Calculated properties

Within r²SCAN, a crystalline Ta3Mo/a-HfO2 stack, interfacial oxygen 4.5 nm⁻² (remark: a learned potential made the glass) is found to have a vacuum work function of the separated metal slab of 5.102 eV and a work of separation W_sep without relaxation of 3.404 J/m^2.
Within r²SCAN+rVV10 with HSE06 band edges, a MoSi2-type TaNi2(001) contact to chalcopyrite-type CuPN2(101) (remark: this method failed a lab check: a barrier's change between two metals on one substrate) is found to have a barrier height Φ_Bn of 1.90 eV and a barrier height Φ_Bp of 1.39 eV.
tetragonal AgInSe2(110) on cubic CdS(110) was studied in HSE (remark: not checked against measurements), where its valence-band offset (AgInSe2 minus CdS) equals 0.99 eV and its conduction-band offset (AgInSe2 minus CdS) equals -0.23 eV.
Within r²SCAN+rVV10, ML SnS supported on W(111) (remark: the sheet didn't stay whole) is found to have an ideal work of separation (unrelaxed) of 3.979 J/m^2, an interlayer distance of 1.525 Å, a contact work function of 4.224 eV and an E_vac(with sheet) − E_vac(without sheet) of -0.064 eV.